Calculated properties

LuBr3 (P63/mmc) | HSE06 | computed minimum direct band gap: 3.86 eV
ScAlN2 (P3m1) | HSE06 | computed minimum direct band gap: 4.52 eV
gamma-CuI (F-43m) | HSE06 | computed minimum direct band gap: 2.60 eV | mass density: 5.59 g/cm^3 | energy above the convex hull of competing phases: -74 meV/atom [observed: band gap 2.94 eV (300 K, direct), density 5.63 g/cm³ (marshite)]
Ti2Ga5NaO12 (Pbam) | HSE06 | computed minimum direct band gap: 4.56 eV
NbSeBr (P63mc) | HSE06 | computed minimum direct band gap: 1.79 eV
NaAs3F10 (P63) | r2SCAN | computed minimum direct band gap: 6.07 eV
Cd(HCO2)(OH) (Pmn21) | HSE06 | computed minimum direct band gap: 4.88 eV
OsTeS (Pmn21) | HSE06 | computed minimum direct band gap: 1.56 eV
AlK3Sb2 (Ibam) | r²SCAN+rVV10 | computed minimum direct band gap: 1.31 eV
MgLiBN2 (I-4m2) | HSE06 | computed minimum direct band gap: 4.70 eV
PmErCl6 (P-6) | r2SCAN (remark: 4f levels left out) | computed minimum direct band gap: 4.61 eV
MgPoF6 (R-3) | HSE06 | computed minimum direct band gap: 6.73 eV
α-GeTe (R3m) | HSE06 | computed minimum direct band gap: 1.09 eV
LiSnN (P63mc) | HSE06 | computed minimum direct band gap: 2.34 eV
Na3SbS4 (I-43m) | HSE06 | computed minimum direct band gap: 3.25 eV | mass density: 2.83 g/cm^3 | energy above the convex hull of competing phases: -13 meV/atom
rhombohedral KIO3 (R3m) | HSE06 | computed minimum direct band gap: 3.95 eV | mass density: 3.85 g/cm^3 | energy above the convex hull of competing phases: 7 meV/atom [observed: KIO3 (P1): optical gap 4.02 eV (single crystal, 298 K, optical absorption edge); KIO3 (triclinic, P1): density 3.89 g/cm³]
In2SrP2 (R-3m) | HSE06 | computed minimum direct band gap: 0.85 eV
Ga2MgAs2Se2S2 (P-3m1) | HSE06 | computed minimum direct band gap: 1.32 eV
SnMgBaS4 (I-4) | HSE06 | computed minimum direct band gap: 3.85 eV
GeOs2AsS2 (Cm) | r2SCAN | computed minimum direct band gap: 0.77 eV
Ca2SrC3S (P21) | BEEF-vdW | computed minimum direct band gap: 1.03 eV
MgK2F4 (I4/mmm) | HSE06 | computed minimum direct band gap: 9.11 eV
Rb2MgSiO4 (Cmc21) | r2SCAN | computed minimum direct band gap: 4.48 eV
Ca2BCF3 (Cmce) | HSE06 | computed minimum direct band gap: 1.85 eV